Simulation summary

Task: estimate the GGA-PBEsol result for a neutral titanium-on-zirconium antisite defect in C2TiZr [R-3m] (supercell size: 28 atoms).
Answer: mean outward shift of the defect site's first shell of neighbours -0.060 Å and largest shift of a host atom 0.061 Å

Task: estimate the LDA result for a neutral Hf vacancy in Hf3Cu4Ge2 [P-62m] (27-atom cell).
Answer: mean outward shift of the defect site's first shell of neighbours -0.033 Å and largest shift of a host atom 0.348 Å

Task: estimate the GGA-PBEsol result for a neutral tin monovacancy (next to 6 Se) in SSeSn2 [R-3m] (supercell size: 32 atoms).
Answer: mean outward shift of the defect site's first shell of neighbours 0.039 Å and largest shift of a host atom 0.100 Å

Q: What does GGA-PBE give for a neutral O vacancy (next to 2 Sc) in Ba2ScTaO6 [P4/mmm] (30-atom cell)?
A: The mean outward shift of the defect site's first shell of neighbours is 0.097 Å and the largest shift of a host atom is 0.164 Å.

Task: estimate the PBE+D3(BJ) result for a neutral sulfur monovacancy (site 3 of 3) in S3SeSnZr [P3m1] (supercell size: 24 atoms).
Answer: mean outward shift of the defect site's first shell of neighbours 0.013 Å and largest shift of a host atom 0.698 Å

Q: What does LDA give for a neutral gallium monovacancy (site 1 of 3) in As8Ga5In3 [Amm2] (supercell size: 32 atoms)?
A: The mean outward shift of the defect site's first shell of neighbours is -0.314 Å and the largest shift of a host atom is 0.415 Å.

Q: What does LDA give for a neutral selenium monovacancy in rock-salt LaSe (supercell size: 32 atoms)?
A: The mean outward shift of the defect site's first shell of neighbours is 0.026 Å and the largest shift of a host atom is 0.026 Å.

Task: estimate the GGA-PBEsol result for a neutral silicon-on-platinum antisite defect in MnP-type PtSi (supercell size: 32 atoms).
Answer: mean outward shift of the defect site's first shell of neighbours 0.015 Å and largest shift of a host atom 0.204 Å

Q: What does GGA-PBEsol give for a neutral titanium-on-manganese antisite defect in pyrophanite (MnO3Ti) (supercell size: 40 atoms)?
A: The mean outward shift of the defect site's first shell of neighbours is -0.078 Å and the largest shift of a host atom is 0.094 Å.

Q: What does GGA-PBEsol give for a neutral tellurium monovacancy in MnTe [P63/mmc] (supercell size: 32 atoms) (remark: not the ground state)?
A: The mean outward shift of the defect site's first shell of neighbours is 0.097 Å and the largest shift of a host atom is 0.148 Å.

Q: What does r²SCAN give for a neutral Ge vacancy (next to 1 Ge and 3 Si) in Ge2Si [P3m1] (24-atom cell)?
A: The mean outward shift of the defect site's first shell of neighbours is -0.612 Å.

Task: estimate the GGA-PBE result for a neutral hafnium monovacancy (15-fold site) in Hf5Si3 [P63/mcm] (supercell size: 32 atoms).
Answer: mean outward shift of the defect site's first shell of neighbours 0.004 Å and largest shift of a host atom 0.087 Å

Task: estimate the GGA-PBEsol result for a neutral silicon monovacancy in O4SiSn [P-421m] (supercell size: 24 atoms).
Answer: mean outward shift of the defect site's first shell of neighbours 0.135 Å and largest shift of a host atom 0.411 Å

Task: estimate the GGA-PBE result for a neutral silver monovacancy in AgAuP2Sr2 [P-6m2] (supercell size: 24 atoms).
Answer: mean outward shift of the defect site's first shell of neighbours -0.025 Å and largest shift of a host atom 0.132 Å

Q: What does PBE+D3(BJ) give for a neutral selenium-on-sulfur antisite defect (site 5 of 5) in S5Se3W4 [P1] (supercell size: 24 atoms)?
A: The mean outward shift of the defect site's first shell of neighbours is 0.023 Å and the largest shift of a host atom is 0.038 Å.

Q: What does GGA-PBEsol give for a neutral Ga-on-As antisite (site 4 of 4) in In3Ga3As4Sb2 [P1] (24-atom cell)?
A: The mean outward shift of the defect site's first shell of neighbours is -0.003 Å and the largest shift of a host atom is 0.063 Å.